Computed values

[r²SCAN] glassy InGaZnO4, O atom (bonded to 2 In and 2 Ga; 2.99 Å from the defect) at an O vacancy holding two H (charge +2; as one H on metal and a hydroxyl; the missing O was bonded to 2 In, 1 Ga and 1 Zn; nearest metals Ga at 2.0 Å, In at 2.2 Å, Zn at 2.5 Å, In at 2.5 Å and Zn at 3.2 Å) (remark: not checked against measurements; a learned potential made the glass; without the cell's charged background, about 0.2 eV higher per unit of positive charge; with the core hole its sign may differ): initial-state O 1s binding-energy shift (relative to its element's mean in the defect-free film) = 0.30 eV, initial-state O 1s binding-energy shift (relative to the same atom without the defect) = 0.14 eV